formula & space group & system & theory & remark & result \\
\hline
rhombohedral Cd3Mg2Te5 & R3m & (0001) biaxial strain, ε = +2.4% & PBEsol & - & harmonic average of the effective mass of holes over crystal directions 0.275 mₑ; energy relative to the unstrained structure 7.799 meV per atom; ⟨σ∥⟩ (tension positive) 1.574 GPa \\
monoclinic Sr3WS6 & C2/m & - & HSE06 & doubtful & harmonic average of the effective mass of holes over crystal directions 0.515 mₑ \\
monoclinic CaSeO3 & P21/c & (010) biaxial strain, ε = -0.75% & PBEsol & - & harmonic average of the effective mass of holes over crystal directions 3.441 mₑ; energy relative to the unstrained structure 0.814 meV per atom; ⟨σ∥⟩ (tension positive) -0.939 GPa \\
tetragonal K2CN2 & I4/mmm & - & v2-sregTM & doubtful & harmonic average of the effective mass of holes over crystal directions 6.958 mₑ \\
tetragonal KAu2P & I-42d & (001) biaxial strain, ε = -1.5% & vdW-DF-C09 & - & harmonic average of the effective mass of holes over crystal directions 0.235 mₑ \\
monoclinic SiO2 & P21/c & (100) biaxial strain, ε = -2.25% & optB86b-vdW & - & harmonic average of the effective mass of holes over crystal directions 2.577 mₑ \\
C2HgN2O2 & C2/m & - & rev-vdW-DF2 & - & harmonic average of the effective mass of holes over crystal directions 1.687 mₑ \\
CO2-III & - & at p = 4 GPa & rVV10 & doubtful: two programs disagree under rVV10 & harmonic average of the effective mass of holes over crystal directions 2.175 mₑ \\
triclinic Mg3CdTi4N8 & P1 & - & r²SCAN & - & harmonic average of the effective mass of holes over crystal directions 0.958 mₑ \\
orthorhombic ZnSiO3 & Pmma & - & SOGGA & doubtful & harmonic average of the effective mass of holes over crystal directions 1.798 mₑ \\
monoclinic Li2SnGeS4 & Cm & (100)-plane biaxial strain: -1.5%, cell clamped out of plane & r²SCAN & doubtful & harmonic average of the effective mass of holes over crystal directions 0.653 mₑ \\
monoclinic MgSn5Se6 & C2/m & - & optPBE-vdW & doubtful: the gap is so narrow that the bands may be inverted & harmonic average of the effective mass of holes over crystal directions 0.165 mₑ \\
trigonal La3Y2GaO9 & P3m1 & - & r²SCAN & doubtful & harmonic average of the effective mass of holes over crystal directions 7.560 mₑ \\
monoclinic SrBaO4 & C2/m & - & mBJ & doubtful & harmonic average of the effective mass of holes over crystal directions 3.823 mₑ \\
triclinic rubrene (C42H28) & P-1 & - & r2SCAN+D3(BJ) & doubtful: the cell isn't fully relaxed & harmonic average of the effective mass of holes over crystal directions 2.373 mₑ \\
monoclinic CaK2I4 & C2/m & - & PBEsol & - & harmonic average of the effective mass of holes over crystal directions 0.906 mₑ; Voigt–Reuss–Hill shear modulus 6.84 GPa; VRH Young's modulus 17.28 GPa; Poisson's ratio from the Hill-averaged bulk and shear moduli 0.263; polycrystalline longitudinal sound velocity 2.414 km s⁻¹ \\